First-principles data

ordered KTa0.5Nb0.5O3 (R3m, no. 160), 1/1 superlattice
functional: r2SCAN
electron effective mass: 0.58 m_e

Ta2Pd5Ir5 (P2/m, no. 10), 1/1 superlattice
functional: AM05+SOC
electronic density of states near the Fermi level (within about 0.4 eV): 0.832 states/eV per atom

epsilon1-Cu3Ge (Pmmn)
functional: PBEsol
E_f: -0.04 eV per atom

PbSeS (P21212), 2 + 2 superlattice
functional: GW (G₀W₀@HSE06)
computed bandgap energy: 1.14 eV